We ran HSE06 (partly with r²SCAN force constants) + T-matrix and Boltzmann transport on a Se dopant on a N site in beta-Si3N4 [No. 176] (N site at Wyckoff 2c (3-fold axis), q = +1, without phonon–carrier scattering, defect density 1e20 cm⁻³, orientational average) (remark: the same calculation in r2SCAN missed its lab check on dopants that give free carriers; the defect's scattering is probably a little low; this method makes the pure crystal's conductivity far too high) and found that its defect contribution to the thermal resistivity at 300 K is 6.7 m K/kW.